Calculated properties

PBEsol+DMFT run on La2Pd2Si (Immm) finished: largest long-lived d-shell local moment in the paramagnetic state = 0.000 Bohr magnetons, largest unscreened (instantaneous) d-shell local moment = 0.753 Bohr magnetons, quasiparticle mass enhancement = 1.007
PBEsol+DMFT run on CaCo2Si2 (I4/mmm), ε_[110] = +1%, uniaxial finished: largest long-lived d-shell local moment in the paramagnetic state = 0.103 Bohr magnetons, largest unscreened (instantaneous) d-shell local moment = 1.352 Bohr magnetons, quasiparticle mass enhancement = 1.219